Simulation summary

Crystal  Space group  Case  Theory  Remark  Result
amorphous In2O3  -  In atom (bonded to 5 O; 3.15 Å from the defect) at an O vacancy holding one H (charge +1; as H on metal; the missing O was bonded to 3 In; nearest metals In at 2.1 Å, In at 2.3 Å, In at 3.1 Å, In at 3.7 Å and In at 3.9 Å)  HSE06 on r2SCAN geometries  such values missed their lab check, which had only other elements; a learned potential made the glass; includes a lasting rearrangement of the glass  quadrupole coupling C_Q of ¹¹⁵In 347 MHz
Si0.5Ge0.5(100)-(2×1), with one F on each dimer atom  -  etch step (*Ge)(*GeF)(*Si)SiF + HF(g) → (*GeF)(*Si)SiF2 + *GeH (HF breaking the Si-Ge back bond), at the Si that starts bonded to F at 1.59, Si at 2.35, Ge at 2.39 and Ge at 2.47 Å, whose 2.39 Å bond breaks, 1.22 nm² cell  HSE06-D3(BJ)//r2SCAN+rVV10 with a ωB97M-V cluster correction  r2SCAN+rVV10 missed its lab check on barriers; one random arrangement of the alloy  activation barrier (from the adsorbed state) 1.68 eV; transition-state energy (relative to the separated reactants) 1.20 eV; reverse barrier 1.82 eV
Al(CH3)2ClF + RuF4 → Ru(CH3)F4 + Al(CH3)ClF reaction with all species adsorbed on Al-terminated RuAl(100)  -  -  r2SCAN+rVV10//rev-vdW-DF2  this method puts whole depositions too far uphill  reaction energy (each species adsorbed separately) 0.15 eV
gaseous GeHFCl  -  name: chlorofluorogermyl radical  ωB97X-D3(BJ)  -  zero-point energy 0.289 eV
corundum (alumina)  -  P-on-Al substitution, charge -3, spin 1/2, about C1 symmetry, nucleus: O with 3 Al at 1.77 to 1.83 Å, 2.38 Å from the atom with the most spin  PBEsol on HSE06 geometries  this charge is never the stable one  isotropic ¹⁷O hyperfine coupling a -74.7 MHz; axial ¹⁷O hyperfine coupling b (A∥ = a + 2b) -13.5 MHz; quadrupole coupling eQVzz/h of ¹⁷O 3.07 MHz; net spin on the atom (in its Voronoi cell) 0.091 electrons
electron-attachment-induced fragmentation of vapor-phase HfOI2 into HfOI⁻ and neutral I  -  -  PBE0-D3(BJ)//ωB97X-D3(BJ)  not checked against measurements  thermochemical threshold energy at 0 K 1.71 eV
H2 adsorbed on Ni(111)  -  -  rev-vdW-DF2  this method missed its lab check  adsorption energy (negative if bound) -0.26 eV
Ge(100)-p(2×2) with tilted dimers and no adsorbates  -  reaction MoO2Cl* → MoO2* + Cl* (further dissociation; following MoO2Cl2 → MoO2Cl* + Cl*; the grafted Mo is bonded to three Ge of the surface), 1.28 nm² surface cell  rev-vdW-DF2//r2SCAN+rVV10  not checked against measurements; a lower path may exist  activation barrier 1.23 eV; reverse barrier 0.48 eV
reaction Ru(PhEt)* → Ru* + PhEt* on Ru(10-15)  -  PhEt: ethylbenzene  RPBE//rev-vdW-DF2  the barrier may be too low, as DFT didn't follow the whole path  activation barrier from the adsorbed reactant 1.06 eV
random bcc W0.75V0.25 alloy  -  -  r²SCAN  -  mean Bader charge of W -0.25 e; mean Bader charge of V 0.74 e
bare Cu(111)  -  reacted SiMeCl3 (split into CH3Cl2Si (on Cu) and Cl (on Cu)), coverage 1.14 per nm²  r2SCAN on r2SCAN+rVV10 geometries  other products may be lower  work function with the adsorbate 4.84 eV
4H-SiC  P63mc  N on C's site next to O on C's site, 4H polytype, charge +1, on the C site with 4 Si at 1.89 Å, atom: Si with 1 O at 1.83 Å, 2 C at 1.87 Å and 1 Si at 2.41 Å, 1.8 Å from the defect  r2SCAN ΔSCF  such values missed their lab check; the frozen core may make Si's shifts 10 to 20% too large  core-level Si 2p binding-energy shift (relative to the same site in the perfect crystal) 0.94 eV; core-level Si 2p binding-energy shift (relative to the mean over Si's sites in the perfect crystal) 0.96 eV; initial-state part of the Si 2p shift (relative to the same site in the perfect crystal) 1.16 eV; final-state (screening) part of the Si 2p shift (relative to the same site in the perfect crystal) -0.22 eV
gas-phase reaction CF2CCHC(CF2)OH → CF2CCCCF2 + H2O  -  -  transition-state theory on PBE0-D3(BJ) with Lindemann falloff  the same calculation in ωB97M-V missed its lab check on main-group rates  log10 of the rate constant in s⁻¹ (300 °C, in 100 Pa of N2) -17.0
monoclinic (P21/c) HfO2 with Co on 3.12% of the cation sites and compensating vacancies on 1.56% of the O sites  -  stress-free, one quasi-random Hf31CoO63 cell  r²SCAN  not checked against measurements  energy relative to the polar Pca21 phase -63.3 meV per formula unit
IGZO  P2/m  Hf-on-In substitution next to a missing O atom, ordered cation sublattice, sites In(6 O, d̄ = 2.19 Å) and O(3 In + 1 Zn, d̄ = 2.12 Å), M = 1 μB at q = +2 and 0 μB at q = +1, metastable state for q = +2  HSE06  one charge is never the lowest (negative U); the pair isn't bound at some charges; one vibration describes it poorly; such values missed their lab check  Huang Rhys factor (charge +2, from the geometry of charge +1) 59; effective phonon energy (charge +2, along the +2/+1 configuration coordinate) 18 meV; Huang Rhys factor (charge +1, from the geometry of charge +2) 43; effective phonon energy (charge +1, along the +2/+1 configuration coordinate) 19 meV; emission width at 0 K (hole capture at charge +1) 0.43 eV
dimolybdenum nitride  I41/amd  suspended (101)-oriented film, 0.37 nm in thickness,, 6-atomic-layer slab, Mo-terminated on both sides, unrelaxed spacing of 0.94 Å to the subsurface Mo/N layer, T = 300 K, transport along [010]  r²SCAN  not checked against measurements; magnetic here, unlike the bulk, perhaps spuriously  ballistic conductance per width 3.10 G₀/nm; ballistic conductance per cross-sectional area 0.641 ×10¹⁵ S/m²; ratio to the bulk's ballistic conductance per area 0.695; ratio to the bulk's conductivity (at the same constant relaxation time) 0.588; share of the ballistic conductance in the majority spin channel 44 %
cleavage of the SOF2–O bond in gas-phase SO2F2  -  -  CCSD(T)//ωB97X-D3(BJ)  not checked against measurements  bond dissociation energy at 0 K 4.17 eV
amorphous SiO2 surface with a coverage of 4.1 OH/nm²  -  etch step (*O)3SiF + NH3(g) → (*O)2SiF(NH2) + *OH (NH3 breaking the Si-O back bond), Si site, starting coordination 1 F (1.58 Å) + 3 O (1.60, 1.61, 1.63 Å), rupture of the 1.61 Å bond, lateral cell area 1.45 nm²  HSE06-D3(BJ)//r2SCAN+rVV10 with a ωB97M-V cluster correction  r2SCAN+rVV10 missed its lab check on barriers; a higher saddle may lie on the way; one patch of a glass that a learned potential made; one site of one small amorphous model; the reference surface relaxed to a lower form; the surface is metastable, as it has a lower form  activation barrier (from the adsorbed state) 1.07 eV; transition-state energy (relative to the separated reactants) 0.41 eV; reverse barrier 1.09 eV
clean TiN (100) facet  -  reaction Ru(C6H6)(chd) → Ru(chd)* + C6H6* (Ru(C6H6)(chd) = (benzene)(1,3-cyclohexadiene)ruthenium) at a full inhibitor layer of acetic acid (bound by AcOH → C2H3O2* + ½ H2; 5.6 per nm²), less one molecule per cell,, surface cell area 1.78 nm², p = 10 Pa  transition-state theory on r2SCAN+rVV10  not checked against measurements; from a constrained structure, not a true saddle; its electronic state is in doubt; with estimated vibrations  Arrhenius activation energy of the reaction from the adsorbed state (250 °C) 0.85 eV; log10 of the prefactor of the reaction from the adsorbed state in s⁻¹ (250 °C) 13.0; log10 of the rate constant of the reaction from the adsorbed state in s⁻¹ (250 °C) 4.8; log10 of the reverse rate constant in s⁻¹ (250 °C) 5.9; log10 of the forward rate per site in s⁻¹, ignoring the reverse reaction (250 °C) 0.8
AlMe2Cl adsorbed on hydroxylated wurtzite ZnO(0001), with 5.6 bridging OH per nm²  -  coverage 0.92 per nm², intact  ωB97M-V//r2SCAN+rVV10  not checked against measurements; the slab has an unscreened polarization field; at best metastable, as a reacted form is lower in r2SCAN+rVV10; a bond of the surface opens  adsorption energy (against half a free [AlMe2Cl]2 molecule) -2.45 eV
the reaction MoOCl4* → MoCl4* + O* on Mo(321) precovered with 10.8 H per nm²  -  1.11 nm² cell  r2SCAN+rVV10//rev-vdW-DF2  the same calculation in rev-vdW-DF2 missed its lab check on clean surfaces' barriers; the barrier may be too high, as the path starts above the reactants' lowest state; the layer rearranges into a higher form than its reference, and a lower one may exist; the clean surface's value is doubtful; further bonds break past the saddle  energy of the transition state less that on the clean surface, both relative to the gas 1.86 eV
gaseous pyridazine  -  -  ωB97M-V//ωB97X-D3(BJ)  more diffuse functions might bind the anion more; the ion is at best metastable; a dipole-bound anion wouldn't show in this basis  adiabatic electron affinity -0.07 eV
Os2Al3  I4/mmm  (111) top surface, current in that plane and perpendicular to [1-10], single crystal with fully diffuse surfaces  r2SCAN + a Boltzmann size-effect model  not checked against measurements; its bulk resistivity comes from a calculation that missed its lab check  thin-film resistivity at 295 K (5 nm thick) 84.0 μΩ cm; thin-film resistivity at 295 K (10 nm thick) 62.6 μΩ cm; thin-film resistivity at 295 K (20 nm thick) 51.3 μΩ cm
a free-standing (100) film of 6 cation layers cut from rock salt (Fm-3m) GaN  -  bare  HSE06 on r2SCAN+rVV10 geometries  not checked against measurements; the k-mesh can miss a band edge  electron affinity (from the bulk band edge, mean of both faces) 3.29 eV
Al(CH3CH(CH2)CH3)2(N(CH3)2) adsorbed on Al-terminated Al3Ti(110)  -  -  optB88-vdW//rev-vdW-DF2  the same calculation in rev-vdW-DF2 missed its lab check  adsorption energy (negative if bound) -1.96 eV; formation energy (against Al(s), CH4(g), NH3(g) and H2(g)) 4.50 eV
adsorbed cyclo-CH2CH2CH2CH2CH2 on the (211) surface of iridium  -  -  rev-vdW-DF2  -  longest C-C bond length within the adsorbate 1.55 Å; C-H bond length within the adsorbate 1.15 Å
N on O's site in amorphous In-Ga oxide (In:Ga = 3:1)  -  at an O site originally bonded to Ga at 1.91 Å, In at 2.20 Å, In at 2.21 Å, In at 2.33 Å  r²SCAN  a learned potential made the glass; not checked against measurements, and a related check on crystals missed; one site in one model  transition level above valence band (+1/-1) 0.71 eV
CuAl2  I4/mcm  (110) surface, outer planes as cut: Al/Al2/Al/Cu2 at depths of 0.0/1.4/2.7/3.5 Å, axes: 6.0 × 6.0 × 4.9 Å  rev-vdW-DF2  not checked against measurements  surface energy (at mid-range chemical potentials) 1.37 J/m2; surface energy (Al-poor limit) 1.41 J/m2; surface energy (Al-rich limit) 1.33 J/m2
amorphous Si3N4 with 4.3 NH2 and 4.3 NH per nm²  -  reaction NH2* + BuCCH → C6H9* + NH3 (BuCCH = 1-hexyne), 1.16 nm² cell, gas at 10 Pa  transition-state theory on optB88-vdW//r2SCAN+rVV10  r2SCAN+rVV10 missed its lab check on sticking probabilities; its edge-sharing tetrahedra may be unusually reactive; one patch of a glass that a learned potential made; the slab has a lower form; with estimated vibrations  log10 of the rate constant of the reaction from the adsorbed state in s⁻¹ (250 °C) -6.4
gaseous MgH(tBu)  -  name: (tert-butyl)hydridomagnesium  binary-encounter-Bethe (BEB) theory on Hartree-Fock orbitals with an ωB97M-V threshold  not checked against measurements  total electron-impact ionization cross section at 50 eV 14.3 Å²; total electron-impact ionization cross section at 70 eV 14.7 Å²; total electron-impact ionization cross section at 100 eV 13.9 Å²; total electron-impact ionization cross section at 200 eV 10.7 Å²; total electron-impact ionization cross section at 500 eV 6.08 Å²; total electron-impact ionization cross section at 1000 eV 3.65 Å²
reaction W((CH3)3CN)(N(CH3)2)* → W(N(CH3)2)* + (CH3)3CN* on Si-terminated tetragonal WSi2(112)  -  -  rev-vdW-DF2  this method missed its lab check  activation barrier from the adsorbed reactant 1.60 eV
an O vacancy near the interface of SiO2 on Si0.5Ge0.5(001) strained to Si  -  0.9 Å into the Si0.5Ge0.5 from interface 1, total charge +1, reaction: Si-H-Si → Si-Si + H on a nearby anion  r²SCAN  one path at one site in one model; only H's modes are counted; not checked against measurements  zero-point correction to the forward barrier (with hydrogen) -0.051 eV; zero-point correction to the forward barrier (with deuterium) -0.036 eV; zero-point correction to the reverse barrier (with hydrogen) -0.189 eV; zero-point correction to the reverse barrier (with deuterium) -0.134 eV; zero-point correction to the reaction energy (with hydrogen) 0.138 eV; zero-point correction to the reaction energy (with deuterium) 0.098 eV